At the PBEsol+SOC level, Ba2SrNiO4 [C2/c] shows a max. atomic spin moment m_s of 1.251 μ_B and a magnitude of the largest atomic orbital magnetic moment of 0.112 μ_B.
At the r²SCAN+D3(BJ) level, rhombohedral As2 Fr4 Zn1 [R-3m] shows a V/N of 46.9 A^3/atom.
At the HSE06 level, trigonal Ga2 Hf1 N2 Nb3 [P3m1] shows a density of states within about 0.2 eV of the Fermi energy of 0.418 states/eV per atom.
According to r2SCAN, Y2AgC [R-3m] has a density of states within about 0.2 eV of the Fermi energy of 0.871 states/eV per atom, an avg. Fermi velocity v_F of 3.082 10⁵ m/s, a Drude plasma energy ħω_p averaged over directions of 3.542 eV, an intraband plasma frequency ω_p (E ∥ ab) of 3.848 eV, an unscreened plasma frequency along c of 2.834 eV and an orientationally averaged ρλ figure of merit of 13.65 10⁻¹⁶ Ω m².
At the HSE06 level, monoclinic Cs2 I4 Pb1 [C2/m] shows a theoretical bandgap of 3.20 eV.
At the r2SCAN level, orthorhombic Ba2 F6 Pb1 [Immm] (biaxially strained by +1.6% in the (010) plane, cell otherwise fixed) shows a lowest zone-center optical phonon frequency (negative if imaginary) of -44.91 1/cm.
According to PBEsol, tetragonal Mn3 Ti2 Y1 [P4/mmm] (at the lattice parameters of YTi2Ru3) (remark: doubtful; without LO-TO splitting) has a top zone-centre optical mode of 228 1/cm.
According to PBEsol, tetragonal Br2 Cl2 Rb2 Zn1 [I4/mmm] (remark: doubtful) has a harmonic mean of the directional hole effective masses of 1.847 mₑ.